DFT results

Task: estimate the SevenNet-0 (machine-learned potential) result for ordered Co2FeSn0.25Si0.75 (space group No. 221).
Answer: isotropic aggregate V_P 5.982 km/s, transverse sound velocity v_t of the polycrystalline aggregate 2.355 km/s and θ_D^el 350.4 K